compound & symmetry & case & functional & remark & mean nearest-neighbour distance [Å] & shortest center-to-vertex distance in the Ti coordination polyhedron [Å] & first-shell Ti bond distance (max.) [Å] \\
\hline
TiCo & Pm3̄m, no. 221 & under biaxial strain of -4.5% in the (001) plane, other dimensions fixed & DFT (PBEsol) & not the ground state & 2.468 & 2.468 & 2.468 \\